CuPt (No. 51) by TM (remark: doubtful: it includes the strain energy of another functional's geometry) => energy of formation -0.10 eV/atom
GeSi2Ti6 (No. 189) by r2SCAN meta-GGA => energy of formation -0.70 eV/atom
GaMg3N (No. 221) by AM05 => energy of formation -0.36 eV/atom
C3V4 (No. 166) by vdW-DF2 (remark: doubtful: it includes the strain energy of another functional's geometry) => energy of formation -0.46 eV/atom
TaSe2H (R3m) by r2SCAN+D3(BJ) => energy of formation -0.86 eV/atom
HfScZr3 (No. 8) by r2SCAN meta-GGA => energy of formation 0.06 eV/atom
PbSn5Te6 (No. 162) by DFT (PBEsol) => energy of formation -0.25 eV/atom
Ag2CaCl6Sn (No. 146) by HSE06 hybrid DFT (remark: doubtful: it includes the strain energy of another functional's geometry) => energy of formation -1.31 eV/atom